Task: estimate the RPBE result for Mg on Al's site in RhAl [Pm-3m] (remark: not checked against measurements).
Answer: formation energy relative to that of Mg's most stable site (extreme Rh-rich limit, where a native defect costs no energy) 0.00 eV, formation energy relative to that of Mg's most stable site (extreme Al-rich limit, where a native defect costs no energy) 0.00 eV and formation energy relative to that of Mg's most stable site (chemical potentials midway between their two extremes) 0.00 eV

Task: estimate the PBEsol result for magnesium at the aluminum position in tetragonal CuAl2 (copper dialuminide) [I4/mcm] (remark: not checked against measurements).
Answer: formation energy relative to that of Mg's most stable site (extreme Cu-rich limit, where a native defect costs no energy) 0.00 eV, formation energy relative to that of Mg's most stable site (extreme Al-rich limit, where a native defect costs no energy) 0.00 eV and formation energy relative to that of Mg's most stable site (chemical potentials midway between their two extremes) 0.00 eV